ScInSe₃ (Cm) was studied in PBE, where its harmonic mean of the directional hole effective masses equals 0.440 m_e. K₂Se₃ (Cmc2₁) (-2% biaxial strain in the (010) plane) was studied in PBE, where its harmonic mean of the directional hole effective masses equals 1.474 m_e, its strain energy equals 3.027 meV/atom and its mean in-plane stress (negative in compression) equals -0.648 GPa. NaBa₂LaTi₄O₁₂ (P4̄2m) (on the lattice of NaPb2LaTi4O12) was studied in r2SCAN (remark: doubtful), where its harmonic mean of the directional hole effective masses equals 2.096 m_e. Ba4HfZr3O12 (Im-3m) (+2% biaxial strain in the (001) plane, other dimensions held) was studied in LDA (remark: doubtful), where its harmonic mean of the directional hole effective masses equals 1.191 m_e and its strain energy equals 14.18 meV/atom. Within LDA, SnC₃Si (R3m) (at 8 GPa) is found to have a harmonic mean of the directional hole effective masses of 0.447 m_e. ScBiFe₂O₆ (R3) was studied in rSCAN, where its harmonic mean of the directional hole effective masses equals 1.485 m_e and its maximum local spin moment equals 3.949 Bohr magnetons. ZnSnO₂ (P2₁/m) was studied in r2SCAN+D3(BJ), where its harmonic mean of the directional hole effective masses equals 1.594 m_e. SbI₃Cl₈ (P1̄) (-0.5% uniaxial strain along [100]) was studied in PBE+D3(BJ) (remark: doubtful), where its harmonic mean of the directional hole effective masses equals 2.974 m_e. Li₃PS₄ (I4̄2m) (-0.75% biaxial strain in the (110) plane) was studied in PBE (remark: doubtful), where its harmonic mean of the directional hole effective masses equals 1.415 m_e. Within PBEsol, ScNbO₄ (Cmmm) (+2.4% biaxial strain in the (010) plane) is found to have a harmonic mean of the directional hole effective masses of 2.143 m_e. Within PBEsol, ordered ZnS₀.₅Se₀.₅ (P3m1) (-2.4% biaxial strain in the (0001) plane) is found to have a harmonic mean of the directional hole effective masses of 0.310 m_e, a strain energy of 11.11 meV/atom and a mean in-plane stress (negative in compression) of -3.669 GPa. MgZn3O4 (P-43m) was studied in PBEsol, where its harmonic mean of the directional hole effective masses equals 0.584 m_e. Within r2SCAN, NaCrO₂ (C2/m) (+3% uniaxial strain along [001], other dimensions held) is found to have a harmonic mean of the directional hole effective masses of 2.555 m_e and a maximum local spin moment of 2.823 Bohr magnetons. Si₂CO₆ (C222) was studied in PBE (remark: doubtful), where its harmonic mean of the directional hole effective masses equals 2.511 m_e. Within PBEsol, Al3P2As (I-4m2) is found to have a harmonic mean of the directional hole effective masses of 0.305 m_e, an isotropic shear modulus μ (Hill approximation) of 43.58 GPa, an E_VRH of 111.0 GPa, a c11 of 149.0 GPa and a c12 of 34.79 GPa. Within TPSS, SnWO₅ (Cc) (-3% uniaxial strain along [010], other dimensions held) (remark: doubtful) is found to have a harmonic mean of the directional hole effective masses of 7.229 m_e. Within PBEsol, ordered Sn₀.₅Si₀.₂₅Ge₀.₂₅O₂ (Immm) is found to have a harmonic mean of the directional hole effective masses of 1.336 m_e. HfSi₃O₈ (P2) (+1.5% biaxial strain in the (001) plane, other dimensions held) was studied in PBE (remark: doubtful), where its harmonic mean of the directional hole effective masses equals 2.023 m_e and its strain energy equals 6.832 meV/atom. ordered Bi₂S₁.₅Te₁.₅ (R3m) (+1% biaxial strain in the (0001) plane, other dimensions held) was studied in PBE+D3(BJ), where its harmonic mean of the directional hole effective masses equals 0.487 m_e, its strain energy equals 1.805 meV/atom and its mean in-plane stress (negative in compression) equals 1.022 GPa. Within rev-vdW-DF2, RuO4 (C2/c) (at 8 GPa) (remark: doubtful) is found to have a harmonic mean of the directional hole effective masses of 1.462 m_e. Within r2SCAN, PbFCl-type ZrOS (-0.75% biaxial strain in the (001) plane) is found to have a harmonic mean of the directional hole effective masses of 0.495 m_e. Within LDA+U, ordered Ba₀.₅Sr₀.₅TiO₃ (Pm) (remark: doubtful) is found to have a harmonic mean of the directional hole effective masses of 1.415 m_e. Within BLYP, YF₃ (Pm3̄m) (remark: doubtful) is found to have a harmonic mean of the directional hole effective masses of 4.375 m_e. Within PBEsol, GaAlO3 (R3m) (+2% biaxial strain in the (0001) plane, other dimensions held) is found to have a harmonic mean of the directional hole effective masses of 0.697 m_e, a strain energy of 12.51 meV/atom and a mean in-plane stress (negative in compression) of 10.29 GPa. baddeleyite TiO₂ was studied in PBEsol (remark: doubtful), where its harmonic mean of the directional hole effective masses equals 1.281 m_e. Experiment gives TiO2 (anatase, I41/amd) a hole mass of 0.8 m_e (298 K). Within PBEsol, an isolated sheet of InS (-1.5% uniaxial strain in its plane, at right angles to a shortest lattice vector) (remark: doubtful) is found to have a harmonic mean of the directional hole effective masses of 4.185 m_e. Mg₂TiGeO₆ (R3) (on the lattice of Mg2SnGeO6) was studied in RPBE (remark: doubtful), where its harmonic mean of the directional hole effective masses equals 4.418 m_e. GeSiO4 (Pc) (+1.5% uniaxial strain along [010], other dimensions held) was studied in PBE, where its harmonic mean of the directional hole effective masses equals 2.491 m_e. ordered Hf₀.₂₅Ti₀.₇₅O₂ (Cm) (+3.6% biaxial strain in the (001) plane) was studied in GFN1-xTB (tight binding) (remark: doubtful), where its harmonic mean of the directional hole effective masses equals 3.595 m_e, its strain energy equals 20.48 meV/atom and its mean in-plane stress (negative in compression) equals 7.456 GPa. Within optB86b-vdW, ordered PbS₀.₂₅Se₀.₂₅Te₀.₅ (Pmm2) (+1.6% biaxial strain in the (001) plane, other dimensions held) is found to have a harmonic mean of the directional hole effective masses of 0.140 m_e. Within r2SCAN, perovskite YCrO₃ (remark: not the ground state) is found to have a harmonic mean of the directional hole effective masses of 2.640 m_e and a maximum local spin moment of 2.824 Bohr magnetons. As measured, it has an ordered moment of 3 μB (orthorhombic perovskite, for Cr, neutron diffraction). Within PBEsol, ordered In₀.₅Ga₀.₅AlO₃ (Cm) is found to have a harmonic mean of the directional hole effective masses of 3.175 m_e.